Formula & Case & Functional & Remark & Average absolute nuclear quadrupole coupling constant C_Q of ¹⁷O across all sites [MHz] & Magnitude of the ¹⁷O quadrupole coupling constant C_Q averaged over the 54 atoms with 3 metal nearest neighbors [MHz] & Magnitude of the ¹⁷O quadrupole coupling constant C_Q averaged over the 42 atoms with 4 metal nearest neighbors [MHz] \\
\hline
amorphous InGaZnO4 & 96 O atoms, defect-free, quenched sample 1 & r2SCAN with semicore states & such values missed their lab check; a learned potential made the glass & 3.86 & 4.83 & 2.60 \\